- Mn2NiSn3 (Cmmm): HSE06 theoretical band gap 0.00 eV
- Nb2Re2S7Te (Pm): r2SCAN+D3(BJ) hole mass (harmonic mean over directions) 1.024 m_e
- Cd3HgSeTe3 (P3m1, no. 156): HSE06 mean electron mass 0.07 m_e
- NbMnFeGa (P-43m, no. 215), on the lattice of VMnFeGa: HSE06 (remark: doubtful: the cells may be in different spin or electronic states, so their differences needn't come from the stated change) largest spin moment on one atom 3.388 μB
- ordered Hg0.75Mg0.25S (Amm2, no. 38): PET-OMAD-S (machine-learned potential) (remark: without LO-TO splitting) top optical phonon 331 cm-1
- Pt5CuP (P4/mmm, no. 123): PET-OMat-S (machine-learned potential) energy of formation -0.26 eV/atom
- Ti2FeAuCo2Al2 (P-4m2, no. 115), +0.75% biaxial strain in the (001) plane: r²SCAN density of states within about 0.4 eV of the Fermi level 0.432 states/eV per atom, spin polarisation near the Fermi level 11.67 %, largest spin moment on one atom 1.469 μB
- Co3Cu (P-6m2), +0.8% biaxial strain in the (0001) plane: PBEsol lattice constant a 2.481 Å, lattice constant c 8.037 Å, density 9.317 g/cm³, mean distance to the nearest neighbour 2.429 Å, shortest distance from Cu to its first shell of neighbours 2.481 Å, longest distance from Cu to its first shell of neighbours 2.524 Å